DFT results

rVV10 gives WPd12In3 in P4/mmm an electronic DOS in a window of about ±0.4 eV centered on the Fermi energy of 0.545 states/eV per atom. HSEsol predicts that Rh substituting for Zr in rock-salt ZrN in Fm-3m (1 in 16) has an electronic DOS in a window of about ±0.4 eV centered on the Fermi energy of 0.240 states/eV per atom. r²SCAN+D3(BJ)-ATM gives anti-CdI2-type dititanium monoxide an electronic DOS in a window of about ±0.4 eV centered on the Fermi energy of 0.361 states/eV per atom. HSEsol predicts that La8SnBi3Te4 in R-3m, no. 166 has an electronic DOS in a window of about ±0.4 eV centered on the Fermi energy of 0.332 states/eV per atom. r²SCAN gives a gallium-on-aluminum substitution in MgY2Al in P4/mmm, no. 123 (1-in-8 replacement) an electronic DOS in a window of about ±0.4 eV centered on the Fermi energy of 0.657 states/eV per atom. r²SCAN gives Ga substituting for Mg in MgCu2Zn4 in I4/mmm (1 in 4) an electronic DOS in a window of about ±0.4 eV centered on the Fermi energy of 0.297 states/eV per atom. r²SCAN+D3(BJ) predicts that I substituting for Te in Hf3TiSe6Te2 in P2/m (1 in 4) has an electronic DOS in a window of about ±0.4 eV centered on the Fermi energy of 0.344 states/eV per atom. r²SCAN+SOC gives neutral antisite calcium on the zirconium sublattice in CaY2ZrAs4 in P2/m, no. 10 (32 atoms/cell) an electronic DOS in a window of about ±0.4 eV centered on the Fermi energy of 0.252 states/eV per atom. r²SCAN+rVV10 predicts that NbRu5NiAl5 in I-4m2, no. 119 has an electronic DOS in a window of about ±0.4 eV centered on the Fermi energy of 0.421 states/eV per atom. GGA-PBEsol predicts that neutral antisite zirconium on the chromium sublattice in ZrCrGe in P31m, no. 157 (27 atoms/cell) has an electronic DOS in a window of about ±0.4 eV centered on the Fermi energy of 0.649 states/eV per atom, a degree of spin polarisation around E_F of 8.29 %, a total magnetization of the cell of 12.25 μB and a maximum spin magnetic moment on a single atom of 1.879 μB. optB88-vdW predicts that a niobium-on-hafnium substitution in HfAuCu4 in F-43m, no. 216 (1-in-4 replacement) has an electronic DOS in a window of about ±0.4 eV centered on the Fermi energy of 0.440 states/eV per atom. rev-vdW-DF2 predicts that neutral antisite platinum on the tin sublattice in ScRuPtSn in I-4m2, no. 119 (32 atoms/cell) has an electronic DOS in a window of about ±0.4 eV centered on the Fermi energy of 0.415 states/eV per atom.